PBE run on GePt2Si in Pmc21, No. 26 finished: density of states within about 0.4 eV of the Fermi level = 0.251 states/eV per atom
GFN1-xTB (tight binding) run on PbSi11 in P3m1, No. 156 finished: density of states within about 0.4 eV of the Fermi level = 0.192 states/eV per atom
GFN1-xTB (tight binding) run on Si2CGe in R3m, neutral Ge-on-C antisite, 28-atom cell finished: density of states within about 0.4 eV of the Fermi level = 0.122 states/eV per atom
r2SCAN run on C5Ta2Zr3 in C2/m, No. 12, substitutional W on the Zr site (site 2 of 2), 1 in 9 finished: density of states within about 0.4 eV of the Fermi level = 0.245 states/eV per atom